Calculated properties

compound; system; method; net atomic charge from Bader analysis for one Hf atom 4.5 Å from the center of the defect [e]; net atomic charge from Bader analysis for one Hf atom 4.8 Å from the center of the defect [e]; net atomic charge from Bader analysis for one Hf atom 5.3 Å from the center of the defect [e]; net atomic charge from Bader analysis for one O atom 5.5 Å from the center of the defect [e]
monoclinic hafnium dioxide; F on the O site (FO), defect charge -1, O site with CN = 3, host d(O–Hf) = 2.04–2.14 Å; r2SCAN; 2.49; 2.60; 2.46; -1.36